DFT results

[PBE0@PBE] hexagonal BN, +3.38% shear strain between [1-100] and [11-20]: calculated bandgap = 5.50 eV; vs experiment: unstrained BN (hexagonal, P63/mmc): band gap = 6.0 eV (direct)
[LDA] WC-type NbN [P-6m2], +0.75% biaxial strain in the (0001) plane (remark: without LO-TO splitting): highest Γ-point phonon frequency = 554 cm^-1
[PBE] SnGeRhVTe₆, free-standing 2D crystal, +1.2% biaxial strain in its plane (remark: doubtful): electron affinity χ = 4.78 eV
[PBE+D3(BJ)] Al₄TeSe₂S [P3m1, No. 156]: reciprocal of the direction-averaged inverse hole effective mass = 0.309 m_e, arithmetic mean of the Voigt and Reuss shear moduli = 18.59 GPa, Young's modulus E in the Hill approximation = 46.33 GPa, elastic constant C11 = 90.24 GPa, elastic constant C12 = 23.64 GPa
[PET-OMat-S (machine-learned potential)] SrCaTi₂O₆ [I4̄2m, No. 121], -4.5% biaxial strain in the (001) plane, other dimensions held: energy difference ΔE with respect to the unstrained lattice = 62.01 meV/atom, mean biaxial stress (tension positive) = -20.68 GPa
[PBE] hexagonal ReB₂, at 8 GPa: N(E) within ~0.2 eV of E_F = 0.211 states/eV per atom
[PBE+U] MnNi₃Ge₂O₈ [Pmc2₁, No. 26]: atomic volume = 11.4 Å³/atom
[PBEsol] K₂TaVO₆ [P4/mmm, No. 123] (remark: doubtful: the gap is so narrow that the bands may be crossed or inverted): calculated lowest direct band-gap energy E_dir = 0.688 eV
[PBEsol] Ga₃AlP₄ [Cm, No. 8], -1% biaxial strain in the (010) plane: electron band mass = 0.33 m_e
[r2SCAN] FePt₂Ni [P4/mmm, No. 123] (remark: doubtful: it includes the strain energy of another functional's geometry): formation energy per atom = -0.24 eV per atom
[r2SCAN] MgRh₆P₄ [P6̄m2, No. 187], +2% biaxial strain in the (0001) plane: N(E) within ~0.4 eV of E_F = 0.439 states/eV per atom, mean biaxial stress (tension positive) = 5.319 GPa
[HSE06@PBE] Cs₂K₃LiO₂Te [P4̄m2, No. 115]: calculated lowest direct band-gap energy E_dir = 1.978 eV
[PBEsol+D3] BiCl3 [C2/m]: calculated bandgap = 2.97 eV
[MACE-MPA-0 (machine-learned potential)] InScAs₄N₆ [P3m1, No. 156] (remark: without LO-TO splitting): highest Γ-point phonon frequency = 480 cm^-1
[LDA] In₂GaP₂Sb [Imm2, No. 44] (remark: doubtful: the gap is so narrow that the bands may be inverted): electron band mass = 0.03 m_e
[PBEsol] Ge₂TeSe [R3m, No. 160], -1% biaxial strain in the (0001) plane: strain component in the direction normal to (0001) = 1.045 %